Computed values

Task: estimate the GGA-PBEsol result for LiAgAl2Te4 (I-4, tetragonal).
Answer: energy of formation -0.5 eV/atom

Q: What does r²SCAN give for Ba2MgBi2 (Cmc21, orthorhombic)?
A: The volume is 41 Å³/atom.

Task: estimate the r²SCAN result for ordered Mg0.25Zn0.75O (R-3m, rhombohedral).
Answer: lattice constant a 3.012 Å, lattice constant c 29.47 Å, density 6.121 g/cm³ and mean distance to the nearest neighbour 2.122 Å

Task: estimate the WC result for Ti3S (R-3c).
Answer: density of states within about 0.2 eV of the Fermi level 1.017 states/eV per atom